Simulation summary

compound, system, method, remark, enthalpy change from the free reactants at 298 K [kJ/mol]
the reactant complex of the gas-phase ligand exchange MoO2(acac)2 + Zn(C2H5)2 → MoO2(C2H5)(acac) + Zn(C2H5)(acac), singlet; acac: acetylacetonate, r2SCAN-D4//ωB97X-D3(BJ), not checked against measurements, -57.4